Simulation summary

r2SCAN+rVV10 predicts that the reaction Ti(NMe2)4 → Ti(NMe2)3* + NMe2* (dissociative adsorption) on GaAs(110) surface, no adsorbates or surface termination groups (1.35 nm² surface cell) (remark: the saddle covers only a later part of the step; the saddle may be that of another motion) has a Bader charge on the reacting Ga atom in the transition state of 1.01 e, a Bader charge on the reacting As atom in the transition state of -0.94 e, a Bader charge on the reacting Ti atom in the transition state of 1.98 e and a Bader charge on the reacting N atom in the transition state of -1.21 e.